Simulation summary

Q: What does WC give for monoclinic Cu2HgGeS4 (C2) (remark: doubtful: it includes the strain energy of another functional's geometry)?
A: The energy relative to the I-42m order is 12.23 meV/atom.

Q: What does PET-MAD-S 1.6 (machine-learned potential) give for tetragonal Mg2AgAlS4 (I-4)?
A: The energy relative to the I-42m order is 13.76 meV/atom.

Q: What does WC give for orthorhombic ZnIn2SnSb4 (Amm2) (remark: doubtful: it includes the strain energy of another functional's geometry)?
A: The energy relative to the I-42m order is 9.523 meV/atom.

Q: What does hybrid DFT (HSE06) give for monoclinic ordered Hg0.75Zn0.25Te (Pc) (remark: doubtful: it includes the strain energy of another functional's geometry)?
A: The energy relative to the I-42m order is 3.315 meV/atom.

Task: estimate the hybrid DFT (HSE06) result for HfZr2Pt4Bi4 (C2) (remark: doubtful: it includes the strain energy of another functional's geometry).
Answer: energy relative to the I-42m order 3.005 meV/atom

Task: estimate the hybrid DFT (HSE06) result for orthorhombic ordered ZnS0.5Se0.25Te0.25 (Aem2).
Answer: energy relative to the I-42m order -7.499 meV/atom

Task: estimate the N12 result for orthorhombic NaZn2AlSe4 (Aem2).
Answer: energy relative to the I-42m order 20.42 meV/atom

Q: What does PET-OMAD-S (machine-learned potential) give for MgGa2SiAs4 (Aem2)?
A: The energy relative to the I-42m order is 22.52 meV/atom.

Q: What does GFN1-xTB (tight binding) give for orthorhombic Cu2MgCl4 (Aem2)?
A: The energy relative to the I-42m order is 21.02 meV/atom.

Task: estimate the DFT (LDA) result for Ag2CuSbSe4 (Pmm2) (remark: doubtful: it includes the strain energy of another functional's geometry).
Answer: energy relative to the I-42m order 54.39 meV/atom

Task: estimate the DFT-PBEsol result for MgHg2ZnSe4 (C2).
Answer: energy relative to the I-42m order -2.050 meV/atom

Q: What does SCAN give for monoclinic ordered Mg0.25Hg0.75Se (Pc) (remark: doubtful: it includes the strain energy of another functional's geometry)?
A: The energy relative to the I-42m order is -1.697 meV/atom.